First-principles data

Q: What does r2SCAN+DMFT at 600 K with no U on the anions and a fixed double counting, paramagnetic, from the conductivity under 0.5 eV give for Ti3VN4 [Pm-3m] (double counting: fixed, bands: r2scan, kelvin: 600, wavelength: 5000)?
A: The DMFT plasma energy from the partial conductivity sum rule with a cutoff of 0.5 eV is 5.93 eV.

Task: estimate the r²SCAN result for the (21-30) surface plane of TbInO3 [P63cm].
Answer: surface energy γ 1.17 J/m2

Q: What does PBEsol give for the (010) surface plane of Sc4Zn [C2/m]?
A: The surface energy γ is 1.31 J/m2.

Q: What does optB86b-vdW give for Sn3Se2S2 [C2/m]?
A: The net spin moment is 0.00 Bohr magnetons per atom.

Task: estimate the r2SCANh result for Zr3GeO8 [I-42m].
Answer: net spin moment 0.00 Bohr magnetons per atom

Task: estimate the HSE06 result for CuAu-I Ga0.5Al0.5As.
Answer: calculated direct band gap 1.91 eV and calculated band gap in the presence of spin-orbit coupling 1.73 eV

Q: What does r2SCAN+rVV10 give for Rb2Hg3Sn2S8 [P21/c]?
A: The modulus of rigidity (G) is 9 GPa and the modulus of elasticity is 23 GPa.

Task: estimate the r2SCAN+rVV10 result for the (116) surface plane of Mg7Au2In [I4/mmm].
Answer: surface energy γ 0.93 J/m2

Q: What does phonons alone in r2SCAN, at 300 K give for Ti2Rh6H [Fm-3m]?
A: The conduction-electron mean free path at 300 K calculated with r2SCAN plus any correction for spin-orbit interaction is 9.8 nm and the phonon-limited electrical resistivity at 300 K is 10.31 micro-ohm cm.

Task: estimate the Meep, on r2SCAN result for La2Ni3Ga [P63/mmc].
Answer: dense L/S contrast of the mask 95.8 % and reticle-induced offset in best focus between two pitches 9.6 nm

Task: estimate the an independent-particle absorption spectrum (r2SCAN, shifted to HSE06's gap) result for dolomite-type SrSn(BO3)2 [R-3].
Answer: calculated energy of the absorption threshold above the fundamental gap 0.55 eV, Δn at 589 nm 0.069 and refractive index n (λ = 589 nm) 1.72

Q: What does Boltzmann equation in r2SCAN give for MgCuSb [Pnma] (remark: without scattering by electrons; metallic, and in good metals electrons carry most of the heat; the lattice part leaves out scattering by electrons, so may be too high)?
A: The maximum-to-minimum directional phonon thermal conductivity ratio at 300 K from the r²SCAN functional is 1.17, the r2SCAN phonon thermal conductivity κph in the direction of poorest heat conduction at 300 K is 0.68 W m⁻¹ K⁻¹ and the isotropic average of the lattice thermal conductivity tensor at 300 K (Boltzmann transport, r2SCAN meta-GGA) is 0.74 W m⁻¹ K⁻¹.